With r²SCAN, we obtain for Hf-site Si near the a-HfO2/a-InGaZn4O7 interface (site in the amorphous HfO2 film, 1.2 Å off interface 1, CN = 5 (O)) (remark: one site in one model; shallow levels aren't counted; includes a wider rearrangement of the stack) a most stable charge state over the full E_F range of the a-InGaZn4O7 bandgap of 0.00 e.